Calculated properties

According to r2SCAN, TiIrSi [Pnma] has a crystallographic density D_x of 10.27 g/cm^3, a decomposition energy ΔE_d (compound minus competing phases) of -134 meV atom⁻¹, a cohesion energy of 6.56 eV/atom and a DOS(E_F) of 0.75 per eV per atom.
According to derived from DFT (r2SCAN), Hg2ZnTe3 [Cc] has a band gap of the r2SCAN starting point for G0W0 of 0.23 eV.
At the PBEsol+DMFT at 600 K with a fixed double counting level, Mn2CoGe [I-4m2] shows a magnetic-ion contribution to the states at the poorer edge of the DMFT gap (0 if there is no gap or a wide band sets it) of 0.00 % and an average long-lived magnetic moment of the Mn atoms from DMFT of 2.55 μ_B.
At the r2SCAN level, Sr3SbBr3 [Pm-3m] shows a volume of 38.0 Å3/atom.
At the derived from r2SCAN and from the RPA on formation and cohesion (on r2SCAN's orbitals) level, Zr8N5 [P-4m2] shows a RPA–DFT formation energy discrepancy of 0.085 eV/atom.
At the r2SCAN+DMFT at 600 K with a fixed double counting, paramagnetic level, Cr2F5 [C2/c] (double counting: fixed, bands: r2scan, kelvin: 600) shows a charge gap of the paramagnetic DMFT solution of 2.48 eV, a largest long-time local moment (z component, paramagnetic DMFT) of 3.93 μ_B and a highest DMFT-calculated instantaneous local moment along the quantization axis of 3.96 μ_B.
At the r2SCAN+rVV10 level, Na7Al3O8 [P-1] shows a net magnetic moment μ of 0.00 μB per atom.
According to r2SCAN+U+rVV10, CaMo2O4 [Fd-3m] has a formation enthalpy of -2.36 eV/atom.